Computed values

Si$_{3}$N$_{4}$ (space group C2/m, #12) by DFT-r2SCAN => K$_{0}$ 167 GPa; vs measured: Si3N4 (β, P63/m): bulk modulus = 234 GPa
Nb2O5 (space group Pbam) by rev-vdW-DF2 => ΔH$_{f}$ -2.77 eV atom⁻¹; vs measured: Nb2O5 (phase not stated): formation enthalpy = -463.2 kcal/mol (298 K)
LaAsO4 (space group I41/a) by DFT-r2SCAN => static dielectric constant 14.5
Y$_{2}$Mo$_{3}$O$_{12}$ (space group C2/c, #15) by DFT-r2SCAN => electronic dielectric permittivity ε$_{el}$ (r2SCAN meta-GGA) 4.08